Relaxed structures from a DFT study of these cases:
- bis(ethylcyclopentadienyl)ruthenium adsorbed on a full inhibitor layer of (dimethylamino)trimethylsilane (bound by SiMe3(NMe2) + H* → SiC3H9* + C2H7N; 3.1 per nm²) on hydroxylated monoclinic HfO2(-111), with 2.3 terminal OH and 2.3 bridging OH per nm²
- the reaction O-[C3H9Si]* + Ru(EtCp)2 → O-Ru(EtCp)* + [C3H9Si]EtCp (Ru(EtCp)2 = bis(ethylcyclopentadienyl)ruthenium) at a full inhibitor layer of (dimethylamino)trimethylsilane (bound by SiMe3(NMe2) + H* → SiC3H9* + C2H7N; 3.1 per nm²) on hydroxylated monoclinic HfO2(-111), with 2.3 terminal OH and 2.3 bridging OH per nm²
- the reaction O-H* + Ru(EtCp)2 → O-Ru(EtCp)* + EtCpH (Ru(EtCp)2 = bis(ethylcyclopentadienyl)ruthenium) at a full inhibitor layer of (dimethylamino)trimethylsilane (bound by SiMe3(NMe2) + H* → SiC3H9* + C2H7N; 3.1 per nm²) on hydroxylated monoclinic HfO2(-111), with 2.3 terminal OH and 2.3 bridging OH per nm²
- bis(ethylcyclopentadienyl)ruthenium adsorbed on a full inhibitor layer of (dimethylamino)trimethylsilane (bound by SiMe3(NMe2) + H* → SiC3H9* + C2H7N; 3.1 per nm²), less one molecule per cell, on hydroxylated monoclinic HfO2(-111), with 2.3 terminal OH and 2.3 bridging OH per nm²
- the reaction O-H* + Ru(EtCp)2 → O-Ru(EtCp)* + EtCpH (Ru(EtCp)2 = bis(ethylcyclopentadienyl)ruthenium) at a full inhibitor layer of (dimethylamino)trimethylsilane (bound by SiMe3(NMe2) + H* → SiC3H9* + C2H7N; 3.1 per nm²), less one molecule per cell, on hydroxylated monoclinic HfO2(-111), with 2.3 terminal OH and 2.3 bridging OH per nm²
- the reaction O-[C3H9Si]* + Ru(EtCp)2 → O-Ru(EtCp)* + [C3H9Si]EtCp (Ru(EtCp)2 = bis(ethylcyclopentadienyl)ruthenium) at a full inhibitor layer of (dimethylamino)trimethylsilane (bound by SiMe3(NMe2) + H* → SiC3H9* + C2H7N; 3.1 per nm²), less one molecule per cell, on hydroxylated monoclinic HfO2(-111), with 2.3 terminal OH and 2.3 bridging OH per nm²

They can include metastable forms and reference structures, such as a clean host or a free molecule. Learned potentials proposed many of the starting structures, and made any amorphous part.

A slab (C23H54Hf36O78RuSi3), relaxed in r2SCAN+rVV10 with the first 45 atoms held:
195
Lattice="11.8704 0 0 -4.9449 11.0328 0 0 0 32.5" pbc="T T F"
H 5.751 0.775 6.004
H 0.148 4.439 6
H 6.411 8.122 6.001
O 6.536 0.742 6.556
O 0.933 4.409 6.553
O 7.196 8.091 6.554
H 7.313 2.317 6.789
H 1.708 5.995 6.787
H -3.897 9.674 6.787
O 7.827 3.063 7.194
O 2.221 6.74 7.193
O -3.384 10.418 7.194
O 10.59 0.437 7.717
O 4.985 4.115 7.717
O -0.62 7.793 7.717
O 4.18 0.523 7.891
O -1.425 4.201 7.891
O 4.84 7.878 7.891
O 1.743 1.992 8.309
Hf 9.5 2.307 8.263
O 8.008 5.67 8.308
Hf 3.895 5.984 8.263
O 2.403 9.348 8.307
Hf -1.71 9.662 8.263
Hf 6.26 0.164 8.485
O 8.253 0.694 8.528
Hf 3.756 2.563 8.468
Hf 0.655 3.841 8.484
O 2.648 4.372 8.528
Hf -1.849 6.241 8.467
Hf 6.92 7.519 8.484
O -2.957 8.05 8.527
Hf 4.416 9.918 8.467
Hf 0.508 0.409 8.787
Hf 6.774 4.087 8.787
Hf 1.168 7.764 8.787
O 5.817 2.115 9.188
O 0.213 5.793 9.187
O 6.478 9.47 9.187
O -0.555 2.245 9.378
O 5.71 5.923 9.378
O 0.105 9.6 9.378
O 8.502 3.201 9.729
O 2.897 6.879 9.728
O -2.708 10.556 9.728
O 3.714 2.796 10.434
O -1.908 6.471 10.436
O 4.376 10.145 10.434
O 6.624 0.154 10.792
O 1.013 3.836 10.778
O 7.287 7.52 10.797
O 6.475 3.98 10.943
O 0.857 7.658 10.942
O 0.204 0.294 10.952
Hf 5.495 1.978 11.294
Hf -0.122 5.662 11.291
Hf 6.16 9.331 11.3
Hf -0.262 2.287 11.534
Hf 6.001 5.97 11.539
O 4.218 0.419 11.557
O -1.396 4.091 11.565
O 4.878 7.762 11.551
Hf 0.383 9.645 11.564
O 9.64 1.668 11.728
Hf 8.51 3.494 11.75
O 4.039 5.36 11.71
Hf 2.904 7.172 11.746
O -1.587 9.039 11.704
Hf -2.695 10.855 11.75
Hf 8.365 0.104 11.992
Hf 2.755 3.808 11.986
Hf -2.852 7.48 12.025
O 1.792 1.812 12.326
O 2.421 9.148 12.336
O 8.029 5.478 12.353
O 7.233 1.945 12.527
O 1.627 5.633 12.496
O -3.972 9.311 12.557
O 4.555 2.981 12.86
O -1.088 6.642 12.857
O 5.161 10.218 12.88
O -0.206 2.679 13.526
O 6.05 6.368 13.572
O 0.394 9.992 13.586
O 8.796 3.55 13.898
O 3.236 7.191 13.897
O -2.332 10.934 13.889
O 2.438 3.697 14.092
O -3.195 7.357 14.15
O 3.092 11.014 14.092
Hf 1.5 1.713 14.461
Hf 7.76 5.373 14.498
Hf 2.138 9.042 14.464
O 0.193 0.168 14.633
Hf 7.616 1.914 14.804
Hf 4.514 3.224 14.815
O 0.015 5.083 14.795
Hf 2.01 5.637 14.811
Hf -1.109 6.886 14.823
Hf -3.551 9.41 14.83
Hf 5.172 10.58 14.83
O 5.619 1.395 14.873
O 0.913 7.464 14.891
Hf -1.256 3.498 14.985
O 6.543 3.762 15.028
Hf 5.02 7.162 15.055
O 6.376 8.809 15.138
Hf -0.619 10.834 15.125
O 9.721 1.595 15.263
O -1.485 8.874 15.281
O 4.103 5.262 15.379
O 3.919 8.973 15.525
O 3.265 1.733 15.55
O -2.355 5.31 15.576
O 0.388 2.672 16.081
O 6.656 6.281 16.119
O 1.135 9.996 16.085
H 1.653 10.725 16.494
H 0.907 3.33 16.572
O -3.14 10.367 16.6
O 7.571 1.239 16.745
O 1.768 5.394 16.797
H 6.487 5.727 16.899
H -0.315 7.9 17.128
H 10.909 0.383 17.15
H 4.844 9.998 17.344
H -1.219 6.342 17.358
H 4.663 0.766 17.508
H 6.231 3.41 17.514
H 3.848 4.702 17.75
C 5.148 10.976 17.736
H 10.185 2.968 17.813
C -0.456 7.021 17.764
Si 8.61 1.083 18.002
H 2.168 2.321 18.027
H 2.516 8.143 17.987
Si 1.147 6.114 18.123
H 5.956 7.907 18.072
H -0.196 10.125 18.128
Si -2.632 10.882 18.066
C 4.187 0.026 18.168
H 8.265 6.522 18.212
C 5.7 3.624 18.433
H 8.607 3.582 18.358
H 0.596 1.645 18.481
C 9.321 2.76 18.455
C 1.674 1.524 18.585
C 4.438 4.292 18.559
H -0.883 7.397 18.699
H 5.588 10.751 18.715
C 2.375 7.371 18.751
C 7.59 6.714 19.035
H 3.348 6.918 18.961
C 6.357 7.438 18.957
H -0.247 4.34 19.109
H 4.351 0.454 19.165
H -2.686 8.69 19.234
H 2.683 10.213 19.199
C 7.694 0.252 19.41
C 0.687 4.829 19.401
C -3.062 9.693 19.433
H 6.678 0.622 19.536
H 9.702 2.769 19.481
H 1.432 4.046 19.521
H 1.932 1.66 19.641
H -4.136 9.607 19.6
C 6.13 3.251 19.745
Ru 5.967 5.409 19.662
H 2.025 7.866 19.662
C 4.103 4.32 19.948
H 7.05 2.75 19.999
H 9.547 5.14 20.155
C 5.801 7.499 20.27
H 8.227 0.363 20.359
H 3.224 4.769 20.382
H 0.515 5.298 20.375
C 7.806 6.33 20.396
H -2.607 10.044 20.365
H 4.873 7.978 20.543
C 5.143 3.674 20.688
C 9.011 5.648 20.96
H -1.544 7.383 20.98
C 6.691 6.816 21.153
H 8.695 4.872 21.664
C -1.925 6.629 21.672
H 5.084 1.218 21.929
H 3.492 1.966 22.069
H -1.074 6.108 22.112
C 5.141 3.377 22.151
H 6.549 6.677 22.215
C 4.521 2.006 22.434
H 6.166 3.405 22.532
H -2.452 7.156 22.47
H 4.585 4.155 22.681
H 4.513 1.787 23.503

A slab (C23H54Hf36O78RuSi3), relaxed in r2SCAN+rVV10 with the first 45 atoms held:
195
Lattice="11.8704 0 0 -4.9449 11.0328 0 0 0 32.5" pbc="T T F"
H 5.751 0.775 6.004
H 0.148 4.439 6
H 6.411 8.122 6.001
O 6.536 0.742 6.556
O 0.933 4.409 6.553
O 7.196 8.091 6.554
H 7.313 2.317 6.789
H 1.708 5.995 6.787
H -3.897 9.674 6.787
O 7.827 3.063 7.194
O 2.221 6.74 7.193
O -3.384 10.418 7.194
O 10.59 0.437 7.717
O 4.985 4.115 7.717
O -0.62 7.793 7.717
O 4.18 0.523 7.891
O -1.425 4.201 7.891
O 4.84 7.878 7.891
O 1.743 1.992 8.309
Hf 9.5 2.307 8.263
O 8.008 5.67 8.308
Hf 3.895 5.984 8.263
O 2.403 9.348 8.307
Hf -1.71 9.662 8.263
Hf 6.26 0.164 8.485
O 8.253 0.694 8.528
Hf 3.756 2.563 8.468
Hf 0.655 3.841 8.484
O 2.648 4.372 8.528
Hf -1.849 6.241 8.467
Hf 6.92 7.519 8.484
O -2.957 8.05 8.527
Hf 4.416 9.918 8.467
Hf 0.508 0.409 8.787
Hf 6.774 4.087 8.787
Hf 1.168 7.764 8.787
O 5.817 2.115 9.188
O 0.213 5.793 9.187
O 6.478 9.47 9.187
O -0.555 2.245 9.378
O 5.71 5.923 9.378
O 0.105 9.6 9.378
O 8.502 3.201 9.729
O 2.897 6.879 9.728
O -2.708 10.556 9.728
O 3.701 2.772 10.436
O -1.907 6.449 10.434
O 4.361 10.124 10.437
O 6.616 0.15 10.789
O 1.009 3.827 10.787
O 7.274 7.504 10.788
O 0.206 0.299 10.941
O 6.471 3.976 10.94
O 0.864 7.655 10.939
Hf 5.492 1.978 11.297
Hf -0.115 5.655 11.296
Hf 6.151 9.332 11.299
Hf -0.268 2.279 11.545
Hf 5.998 5.956 11.55
Hf 0.392 9.635 11.549
O 4.222 0.415 11.609
O -1.384 4.091 11.609
O 4.886 7.767 11.619
O 9.627 1.68 11.682
O 4.023 5.358 11.679
Hf 2.906 7.17 11.749
O -1.583 9.036 11.683
Hf -2.697 10.847 11.75
Hf 8.511 3.493 11.75
Hf 8.363 0.117 11.993
Hf 2.756 3.8 11.99
Hf -2.85 7.473 11.991
O 1.775 1.794 12.348
O 8.036 5.471 12.353
O 2.434 9.146 12.35
O 7.237 1.949 12.512
O 1.631 5.63 12.5
O -3.974 9.304 12.507
O -1.062 6.676 12.848
O 4.554 3.006 12.852
O 5.212 10.352 12.858
O -0.264 2.56 13.569
O 5.996 6.222 13.583
O 0.397 9.925 13.572
O 8.796 3.532 13.918
O 3.197 7.195 13.919
O -2.412 10.883 13.92
O 2.417 3.664 14.09
O -3.194 7.328 14.095
O 3.082 11.007 14.092
Hf 1.469 1.681 14.487
Hf 7.739 5.353 14.506
Hf 2.131 9.031 14.494
O -0.004 5.063 14.74
O 5.605 1.389 14.767
Hf 7.601 1.92 14.812
Hf 4.501 3.213 14.814
Hf 1.989 5.608 14.813
Hf -1.11 6.884 14.811
O 6.266 8.74 14.771
Hf -3.61 9.283 14.805
Hf 5.157 10.561 14.825
O 0.249 0.096 15.007
Hf -1.267 3.476 15.034
O 6.521 3.765 15.038
Hf 4.998 7.145 15.044
O 0.903 7.45 14.995
Hf -0.603 10.828 15.047
O 9.698 1.572 15.32
O -1.513 8.911 15.309
O 4.083 5.235 15.357
O 3.258 1.67 15.531
O -2.345 5.334 15.565
O 3.916 9.001 15.553
O 0.422 2.709 16.112
O 6.694 6.385 16.125
O 1.098 10.051 16.1
H 0.925 3.459 16.497
H 7.209 7.125 16.513
H 1.615 10.8 16.483
O 7.439 1.314 16.736
O 1.761 5.151 16.762
O -3.77 8.798 16.76
H 2.67 0.298 17.455
H 10.568 0.306 17.478
H -0.742 7.653 17.547
H 3.194 2.781 17.632
H -0.772 10.343 17.59
H 4.624 6.536 17.686
H 4.369 10.078 17.732
H 10.193 2.998 17.835
H 8.601 3.814 17.829
H 4.679 3.733 17.858
H -2.074 6.54 17.971
H 3.191 7.568 17.986
C -1.772 10.529 18.005
C 9.697 0.011 18.078
Si 8.362 1.337 18.094
Si -2.797 8.95 18.071
C 3.657 3.573 18.226
Si 2.622 5.139 18.156
C -1.606 7.501 18.206
C 9.191 3.011 18.283
C 3.717 6.657 18.291
H 6.626 5.749 18.893
H -1.592 10.928 19.009
H 5.128 10.883 19.094
H 3.738 3.185 19.244
H -1.197 7.425 19.219
H 9.325 3.288 19.333
H 4.07 6.8 19.317
H 1.877 10.97 19.41
C 7.212 0.954 19.515
H 6.361 1.639 19.523
H 0.702 4.302 19.487
H -4.467 10.003 19.522
C 1.41 5.131 19.579
H 0.831 6.058 19.603
C -3.888 9.077 19.576
H 7.277 8.246 19.662
C 6.959 5.324 19.829
H 5.396 3.787 20.278
H 8.842 6.447 20.259
H 7.71 1.025 20.485
H 1.924 5.025 20.539
C 8.139 5.684 20.548
H -3.299 9.103 20.497
C 6.313 4.278 20.557
H 5.107 8.525 20.896
C 7.096 3.996 21.717
C 8.234 4.867 21.719
Ru 6.395 6.054 21.81
H 3.508 6.546 21.782
C 5.268 7.927 21.781
H -1.286 6.437 21.88
C 4.422 6.877 22.252
H -1.805 4.065 22.418
H 6.878 3.248 22.466
H 7.172 8.758 22.609
C 9.356 4.85 22.709
C 6.362 8.05 22.689
H 4.113 3.805 22.751
C -1.773 6.176 22.822
H 2.665 4.74 23.131
H -2.465 6.982 23.077
C 4.988 6.338 23.453
C 3.545 4.261 23.564
H -0.999 6.127 23.589
H 8.961 4.556 23.685
C 6.189 7.075 23.718
H 3.194 3.47 24.228
C 4.406 5.265 24.32
H 6.846 6.914 24.56
H 5.224 4.747 24.829
H 3.806 5.736 25.109

A slab (C23H54Hf36O78RuSi3), relaxed in r2SCAN+rVV10 with the first 45 atoms held:
195
Lattice="11.8704 0 0 -4.9449 11.0328 0 0 0 32.5" pbc="T T F"
H 5.751 0.775 6.004
H 0.148 4.439 6
H 6.411 8.122 6.001
O 6.536 0.742 6.556
O 0.933 4.409 6.553
O 7.196 8.091 6.554
H 7.313 2.317 6.789
H 1.708 5.995 6.787
H -3.897 9.674 6.787
O 7.827 3.063 7.194
O 2.221 6.74 7.193
O -3.384 10.418 7.194
O 10.59 0.437 7.717
O 4.985 4.115 7.717
O -0.62 7.793 7.717
O 4.18 0.523 7.891
O -1.425 4.201 7.891
O 4.84 7.878 7.891
O 1.743 1.992 8.309
Hf 9.5 2.307 8.263
O 8.008 5.67 8.308
Hf 3.895 5.984 8.263
O 2.403 9.348 8.307
Hf -1.71 9.662 8.263
Hf 6.26 0.164 8.485
O 8.253 0.694 8.528
Hf 3.756 2.563 8.468
Hf 0.655 3.841 8.484
O 2.648 4.372 8.528
Hf -1.849 6.241 8.467
Hf 6.92 7.519 8.484
O -2.957 8.05 8.527
Hf 4.416 9.918 8.467
Hf 0.508 0.409 8.787
Hf 6.774 4.087 8.787
Hf 1.168 7.764 8.787
O 5.817 2.115 9.188
O 0.213 5.793 9.187
O 6.478 9.47 9.187
O -0.555 2.245 9.378
O 5.71 5.923 9.378
O 0.105 9.6 9.378
O 8.502 3.201 9.729
O 2.897 6.879 9.728
O -2.708 10.556 9.728
O 3.713 2.794 10.432
O -1.911 6.462 10.434
O 4.377 10.143 10.44
O 6.626 0.15 10.798
O 1.01 3.836 10.775
O 7.286 7.528 10.803
O 6.472 3.978 10.941
O 0.857 7.66 10.944
O 0.204 0.292 10.953
Hf 5.498 1.977 11.293
Hf -0.118 5.659 11.287
Hf 6.155 9.334 11.302
O 4.219 0.419 11.547
Hf -0.263 2.285 11.536
Hf 5.998 5.969 11.538
O -1.395 4.086 11.577
O 4.878 7.766 11.554
Hf 0.377 9.647 11.585
O 9.638 1.663 11.725
O 4.038 5.364 11.711
O -1.595 9.038 11.7
Hf -2.69 10.867 11.742
Hf 8.509 3.486 11.752
Hf 2.901 7.176 11.75
Hf 8.361 0.102 12.002
Hf 2.755 3.809 11.981
Hf -2.85 7.473 12.017
O 1.789 1.82 12.322
O 8.023 5.469 12.348
O 2.416 9.151 12.35
O 7.23 1.941 12.53
O 1.628 5.636 12.491
O -3.968 9.319 12.58
O -1.089 6.635 12.846
O 4.558 2.984 12.852
O 5.173 10.223 12.893
O -0.212 2.646 13.533
O 6.044 6.366 13.571
O 0.373 9.981 13.607
O 8.789 3.538 13.901
O 3.23 7.195 13.902
O -2.32 10.956 13.855
O 2.439 3.705 14.081
O -3.213 7.336 14.13
O 3.087 11.01 14.102
Hf 1.507 1.714 14.471
Hf 7.758 5.365 14.494
Hf 2.111 9.049 14.476
O 0.213 0.157 14.697
Hf 7.598 1.903 14.82
Hf 4.521 3.236 14.805
O 0.017 5.063 14.774
Hf 2.01 5.635 14.811
Hf -1.11 6.86 14.809
Hf -3.531 9.403 14.773
Hf 5.176 10.577 14.845
O 5.603 1.387 14.887
O 0.909 7.453 14.905
Hf -1.26 3.484 14.984
O 6.543 3.759 15.04
Hf 5.019 7.162 15.056
O -1.5 8.831 15.212
O 6.407 8.81 15.174
Hf -0.683 10.842 15.177
O 9.717 1.584 15.275
O 4.102 5.274 15.387
O 3.924 8.976 15.525
O 3.272 1.785 15.55
O -2.356 5.3 15.573
O 0.389 2.677 16.084
O 6.652 6.271 16.117
O 1.091 9.99 16.11
O -2.77 10.549 16.447
H 1.61 10.712 16.525
H 0.905 3.345 16.565
O 7.566 1.25 16.768
O 1.757 5.372 16.795
H 6.473 5.697 16.879
H -0.316 7.906 17.14
H 10.905 0.421 17.169
H -1.221 6.347 17.36
H 4.846 10.029 17.354
H 4.852 0.875 17.635
H 6.247 3.373 17.627
H 10.146 3.024 17.815
H 3.882 4.699 17.795
C -0.453 7.02 17.768
C 5.15 11.004 17.755
Si 8.607 1.105 18.024
H 2.514 8.144 17.959
Si -2.478 11.002 18.002
H 2.213 2.433 18.054
Si 1.151 6.11 18.117
H 5.88 7.894 18.067
H 8.218 6.55 18.152
C 4.317 0.17 18.283
H -0.073 10.263 18.308
H 0.652 1.669 18.394
H 8.574 3.6 18.412
C 1.728 1.59 18.549
C 9.304 2.788 18.477
C 5.712 3.624 18.534
C 4.459 4.309 18.623
H -0.872 7.382 18.712
C 2.383 7.373 18.728
H 5.587 10.77 18.732
H 3.36 6.928 18.935
C 6.327 7.455 18.947
C 7.571 6.752 18.994
H -2.639 8.726 18.965
H -0.214 4.317 19.111
H -4.131 9.611 19.233
C -3.045 9.708 19.207
H 2.658 10.243 19.216
H 4.395 0.622 19.279
C 7.717 0.274 19.446
C 0.699 4.839 19.411
H 9.713 2.791 19.492
H 6.723 0.674 19.633
H 1.924 1.686 19.623
H 1.463 4.081 19.564
H 2.035 7.872 19.637
Ru 5.985 5.443 19.711
C 6.122 3.282 19.861
C 4.109 4.383 20.007
H -2.226 5.324 20.038
H 7.033 2.774 20.129
H -2.713 9.97 20.216
C 5.823 7.543 20.279
H 8.302 0.343 20.369
H 3.231 4.854 20.418
H 0.493 5.324 20.37
C 7.847 6.405 20.352
H 4.901 8.021 20.577
C 5.126 3.741 20.779
C 9.097 5.77 20.872
H -1.573 7.585 20.941
C 6.756 6.894 21.142
H 8.846 4.949 21.551
C -1.884 6.777 21.606
H -0.989 6.294 22.001
H 6.663 6.796 22.214
C 5.083 3.517 22.257
H 4.503 2.605 22.45
H -2.421 7.23 22.442
H 7.011 2.545 22.5
H 4.522 4.335 22.719
H 7.039 4.291 22.755
C 6.45 3.386 22.913
H 6.353 3.222 23.987

A slab (C9H36Hf36O78Si3), relaxed in r2SCAN+rVV10 with the first 45 atoms held:
162
Lattice="11.8704 0 0 -4.9449 11.0328 0 0 0 27.5" pbc="T T F"
H 5.751 0.775 6.004
H 0.148 4.439 6
H 6.411 8.122 6.001
O 6.536 0.742 6.556
O 0.933 4.409 6.553
O 7.196 8.091 6.554
H 7.313 2.317 6.789
H 1.708 5.995 6.787
H -3.897 9.674 6.787
O 7.827 3.063 7.194
O 2.221 6.74 7.193
O -3.384 10.418 7.194
O 10.59 0.437 7.717
O 4.985 4.115 7.717
O -0.62 7.793 7.717
O 4.18 0.523 7.891
O -1.425 4.201 7.891
O 4.84 7.878 7.891
O 1.743 1.992 8.309
Hf 9.5 2.307 8.263
O 8.008 5.67 8.308
Hf 3.895 5.984 8.263
O 2.403 9.348 8.307
Hf -1.71 9.662 8.263
Hf 6.26 0.164 8.485
O 8.253 0.694 8.528
Hf 3.756 2.563 8.468
Hf 0.655 3.841 8.484
O 2.648 4.372 8.528
Hf -1.849 6.241 8.467
Hf 6.92 7.519 8.484
O -2.957 8.05 8.527
Hf 4.416 9.918 8.467
Hf 0.508 0.409 8.787
Hf 6.774 4.087 8.787
Hf 1.168 7.764 8.787
O 5.817 2.115 9.188
O 0.213 5.793 9.187
O 6.478 9.47 9.187
O -0.555 2.245 9.378
O 5.71 5.923 9.378
O 0.105 9.6 9.378
O 8.502 3.201 9.728
O 2.897 6.879 9.728
O -2.708 10.556 9.728
O 3.707 2.783 10.434
O -1.906 6.468 10.438
O 4.368 10.139 10.432
O 6.619 0.149 10.789
O 1.012 3.833 10.782
O 7.284 7.508 10.789
O 0.204 0.298 10.948
O 6.476 3.981 10.941
O 0.862 7.656 10.94
Hf 5.493 1.976 11.295
Hf -0.121 5.662 11.296
Hf 6.159 9.329 11.294
Hf -0.262 2.285 11.543
Hf 6.002 5.964 11.538
O 4.221 0.415 11.591
O -1.39 4.092 11.58
O 4.88 7.764 11.571
Hf 0.388 9.638 11.553
O 9.638 1.672 11.716
Hf 8.514 3.492 11.748
O 4.033 5.36 11.695
Hf 2.906 7.17 11.745
O -1.583 9.038 11.695
Hf -2.7 10.847 11.753
Hf 8.362 0.11 11.989
Hf 2.757 3.805 11.984
Hf -2.852 7.483 12.017
O 1.787 1.802 12.339
O 2.429 9.146 12.345
O 8.043 5.474 12.355
O 7.237 1.951 12.508
O 1.63 5.631 12.501
O -3.974 9.305 12.521
O 4.555 2.998 12.849
O -1.071 6.668 12.861
O 5.169 10.26 12.861
O -0.232 2.643 13.549
O 6.04 6.32 13.564
O 0.397 9.936 13.581
O 8.802 3.539 13.913
O 3.223 7.19 13.906
O -2.359 10.901 13.919
O 2.441 3.677 14.091
O -3.192 7.351 14.143
O 3.085 11.019 14.092
Hf 1.493 1.702 14.472
Hf 7.765 5.373 14.487
Hf 2.144 9.034 14.48
O 0.2 0.159 14.708
O 5.612 1.391 14.779
Hf 7.609 1.93 14.807
Hf 4.507 3.21 14.808
O 0.009 5.074 14.772
Hf 2.011 5.614 14.816
Hf -1.102 6.885 14.829
Hf 5.163 10.571 14.81
Hf -3.578 9.365 14.853
Hf -1.251 3.482 15.028
O 6.527 3.78 15.023
Hf 5.013 7.162 15.036
O 0.929 7.452 14.974
O 6.33 8.764 14.986
Hf -0.592 10.823 15.079
O 9.707 1.567 15.32
O -1.484 8.884 15.335
O 4.109 5.249 15.375
O 3.918 8.994 15.537
O 3.272 1.685 15.57
O -2.345 5.321 15.566
O 0.439 2.694 16.095
O 6.631 6.284 16.145
O 1.136 10.043 16.098
H 0.961 3.407 16.515
H 1.638 10.784 16.501
H 6.353 5.542 16.694
O -3.529 9.911 16.749
O 7.433 1.434 16.758
O 1.78 5.2 16.769
H -0.319 7.524 17.31
H 10.344 0.009 17.54
H 10.407 2.781 17.736
H 8.956 3.831 17.743
H -1.094 5.95 17.694
H 4.001 0.393 17.76
H 2.524 8.069 17.757
H 3.956 10.038 17.838
H -0.609 9.674 17.9
C -0.345 6.681 18.014
Si 8.357 1.424 18.111
C 9.436 2.964 18.211
Si 1.368 5.925 18.172
C 4.5 10.928 18.161
H 1.396 1.594 18.253
Si -3.047 10.218 18.274
C -1.191 10.502 18.305
C 2.581 7.301 18.535
H 3.609 6.927 18.571
C 1.148 0.768 18.923
H -3.104 7.836 18.939
H 0.063 0.73 19.012
H -0.695 7.101 18.961
H 9.65 3.244 19.246
H 4.863 10.736 19.175
H 0.648 3.848 19.321
C -3.521 8.762 19.343
H -0.842 10.676 19.328
H 7.262 8.651 19.362
H 6.578 0.47 19.533
C 1.363 4.648 19.532
H 2.375 7.791 19.49
C 7.197 1.37 19.574
H 6.523 2.231 19.574
H 2.347 4.185 19.639
H 1.558 1.004 19.91
H -3.177 8.872 20.375
H 7.736 1.365 20.525
H 1.093 5.088 20.496
